First-principles data

* a-GaZnO (Ga:Zn = 1:1), O atom (bonded to 1 Ga and 3 Zn; 2.95 Å from the defect) at interstitial H (charge +1; as a hydroxyl; nearest metals Ga at 2.4 Å, Zn at 2.5 Å, Ga at 2.6 Å, Zn at 3.1 Å and Zn at 3.1 Å): LAK on r²SCAN geometries (remark: such values missed their lab check; a learned potential made the glass; includes a lasting rearrangement of the glass) electric quadrupole coupling constant C_Q of the O-17 nucleus 1.79 MHz
* amorphous oxide with a metal composition of In:Ga:Zn = 1:4:1, O atom (bonded to 3 Ga at 1.87 to 1.89 Å), non-defective cell, melt-quench realization 8: DFT-r2SCAN (remark: such values missed their lab check; a learned potential made the glass) electric quadrupole coupling constant C_Q of the O-17 nucleus 5.99 MHz, electric field gradient asymmetry parameter 0.09
* amorphous In-Ga-Zn oxide (In:Ga:Zn = 2:1:3), O atom (neighbours In at 2.08 Å (which has 5 O), In at 2.09 Å (4 O), In at 2.18 Å (6 O); 2.61 Å from the defect) at an O vacancy (charge 0; the missing O was bonded to 3 In and 1 Zn; nearest metals In at 1.7 Å, Zn at 1.9 Å, In at 2.5 Å, In at 2.6 Å and In at 3.2 Å): LAK on r²SCAN geometries (remark: such values missed their lab check; a learned potential made the glass; includes a lasting rearrangement of the glass) electric quadrupole coupling constant C_Q of the O-17 nucleus 3.39 MHz, electric field gradient asymmetry parameter 0.62
* amorphous In-Ga-Zn oxide (In:Ga:Zn = 3:2:1), O atom (bonded to 2 In, 1 Ga and 1 Zn; 3.39 Å from the defect) at interstitial H (charge +1; as a hydroxyl; nearest metals Ga at 2.4 Å, In at 2.6 Å, Ga at 2.7 Å, Ga at 3.1 Å and Ga at 3.2 Å): LAK on r²SCAN geometries (remark: such values missed their lab check; a learned potential made the glass; includes a lasting rearrangement of the glass; the sign means little, as η is near 1) electric quadrupole coupling constant C_Q of the O-17 nucleus -3.89 MHz